DFT results

clean Mo(110), Se atom (bonded to 2 H, and to 2 Mo of the surface) of intact adsorbed H2Se, adsorbed at an areal density of 0.89/nm² | r2SCAN on r2SCAN+rVV10 geometries (remark: at best metastable, as a reacted form is lower) | Q_Bader of Se (ground state): -0.04 e | atoms-in-molecules (AIM) charge on Se with the core vacancy present and its charge counted: -0.09 e | increase in the adsorbate's Bader electron population with the core hole (an overestimate of the charge transfer): 0.84